DFT results

C14H16AuS6 (space group P-1) | r2SCAN+rVV10 | T_lum (film thickness 10 nm): 95 % | width of the hyperbolic region: 0.33 eV | average interband ε₂ between 800 and 2500 nm: 2.3